Calculated properties

crystal	symmetry	functional	remark	highest Γ-point phonon frequency [cm⁻¹]
Ir8Ge3Si	Pmm2, orthorhombic	MACE-MPA-0 (machine-learned potential)	without LO-TO splitting	353
ZrSi5N8	I-4, tetragonal	PET-OMAD-S (machine-learned potential)	without LO-TO splitting	952